tetragonal silver cadmium aluminum telluride AgCd₂AlTe₄ (I4̄2m, tetragonal), at 4.5 GPa by DFT-PBEsol (remark: doubtful) → average high-frequency dielectric constant 8.842, direction-averaged n(0) 2.974
Ca2V2O7 (P-1), +2% biaxial strain in the (001) plane, other dimensions held by r2SCAN+D3(BJ)-ATM → average high-frequency dielectric constant 3.701, direction-averaged n(0) 1.924
orthorhombic RbO₂Cl (Cmcm, orthorhombic) by DFT (LDA) → average high-frequency dielectric constant 2.613, direction-averaged n(0) 1.617
rhombohedral CdB₂GeO₆ (R3̄, rhombohedral) by AM05 → average high-frequency dielectric constant 3.627, direction-averaged n(0) 1.904, signed birefringence (n_ε − n_ω) -0.133, lowest zone-centre optic mode frequency (negative when imaginary) 140.6 cm^-1
rhombohedral La₆BiAsO₁₂ (R3̄, rhombohedral) by DFT-PBEsol → average high-frequency dielectric constant 5.036, direction-averaged n(0) 2.244, signed birefringence (n_ε − n_ω) -0.087